Simulation summary

gaseous MoCl5(SMe), name: pentachloro(methanethiolato)molybdenum | ωB97M-V//ωB97X-D3(BJ) (remark: not checked against measurements; spin-contaminated) | adiabatic ionization energy (rearranged cation) 7.75 eV | vertical EA 3.56 eV | electron affinity E(optimized neutral) − E(optimized anion) 4.50 eV
gaseous TiF4(CO), name: carbonyltetrafluorotitanium | PBE0-D3(BJ)//ωB97X-D3(BJ) (remark: not checked against measurements; DFT may falsely share the charge between the ion's pieces) | adiabatic ionisation potential (AIP) for forming the cation as weakly bound fragments 12.07 eV
gaseous CrO2Cl2, name: dichlorodioxochromium | ωB97M-V//ωB97X-D3(BJ) (remark: not checked against measurements; unsure, as CCSD(T) disagrees; the double hybrid and the other functionals disagree) | adiabatic ionization energy (rearranged cation) 11.20 eV | vertical EA 3.69 eV | electron affinity E(optimized neutral) − E(optimized anion) 4.21 eV | vertical detachment energy of the anion 4.65 eV
gaseous GaMe2(NSi2H6), name: (disilylamido)dimethylgallium | CCSD(T)//ωB97X-D3(BJ) (remark: not checked against measurements) | adiabatic ionisation energy 8.68 eV | electron affinity E(optimized neutral) − E(optimized anion) 0.36 eV | vertical detachment energy of the anion 1.42 eV
gaseous HO2, name: hydroperoxyl radical | ωB97M-V//ωB97X-D3(BJ) | adiabatic ionisation energy 11.23 eV | electron affinity E(optimized neutral) − E(optimized anion) 0.91 eV
gaseous Mg(NHtBu), name: (tert-butylamido)magnesium | ωB97M-V//ωB97X-D3(BJ) (remark: not checked against measurements) | adiabatic ionization energy (rearranged cation) 6.50 eV
gaseous H3PO4, name: phosphoric acid | CCSD(T)//ωB97X-D3(BJ) (remark: not checked against measurements) | adiabatic ionisation energy 10.62 eV
gaseous CoCl2Br, name: bromodichlorocobalt | r2SCAN-D4//ωB97X-D3(BJ) (remark: not checked against measurements; an electronic state is unsure) | adiabatic ionization energy (rearranged cation) 10.95 eV
gaseous C6H6NO (SMILES Nc1ccc([O])cc1) | ωB97M-V//ωB97X-D3(BJ) (remark: not checked against measurements) | adiabatic ionisation energy 7.05 eV
gaseous TeH(NEtMe), name: (ethylmethylamido)hydridotellurium | B2GP-PLYP-D3(BJ)//ωB97X-D3(BJ) (remark: not checked against measurements; the ion is at best metastable) | adiabatic ionisation energy 7.33 eV
gaseous NiCl2(PH3), name: dichloro(phosphine)nickel | B2GP-PLYP-D3(BJ)//ωB97X-D3(BJ) (remark: not checked against measurements; spin-contaminated) | adiabatic ionisation energy 9.37 eV
gaseous Si(GeH3)Cl3, name: trichloro(germyl)silane | B2GP-PLYP-D3(BJ)//ωB97X-D3(BJ) (remark: not checked against measurements) | adiabatic ionisation energy 9.55 eV | electron affinity E(optimized neutral) − E(optimized anion) 0.58 eV | vertical detachment energy of the anion 2.74 eV